Compound  Symmetry  System  Method  Result
B20 nickel monosilicide  P213, No. 198  (001)-oriented surface, 11.2 Å thick layer  MACE-MPA-0 (machine-learned potential)  surface energy σ 1.24 J/m2
CdCl2-type cobaltous chloride  -  sheet, number of layers: 4  rev-vdW-DF2  CBM depth below vacuum 6.30 eV